| Compound | System | Theory | Remark | Isotropic ²⁰⁹Bi hyperfine coupling a [MHz] | Anisotropic ²⁰⁹Bi hyperfine constant b (A∥ = a + 2b) [MHz] |
|---|---|---|---|---|---|
| sinoite (disilicon dinitride oxide) | Bi on the Si site (Bi(Si)), charge -2, spin 1/2, about C1 symmetry, nucleus: Bi with 1 O at 2.08 Å and 1 N at 2.24 Å, part of the defect and with the most spin | r²SCAN on HSE06 geometries | this charge is never the stable one; the isotropic part lacks core polarization | -1838 | 794 |
| elemental silicon | substitutional Bi (Bi(Si)), charge 0, spin 1/2, about Td symmetry, nucleus: Bi with 4 Si at 2.63 Å, part of the defect, 2.63 Å from the atom with the most spin | PBEsol on HSE06 geometries | the cell is far too small for this state; the isotropic part lacks core polarization | 2534 | 0.00 |